DFT results

HSE06 on r2SCAN geometries predicts that a Zn atom (bonded to 4 O; 3.81 Å from the defect) at interstitial H (charge +1; as a hydroxyl; nearest metals Zn at 2.3 Å, Zn at 2.4 Å, In at 2.6 Å, Zn at 2.7 Å and Ga at 2.9 Å) in low-density amorphous structure of InGaZnO4 at 4.75 grams per cubic centimetre (remark: such values missed their lab check; a learned potential made the glass; the sign means little, as η is near 1) has a quadrupole coupling C_Q of ⁶⁷Zn of 27.7 MHz.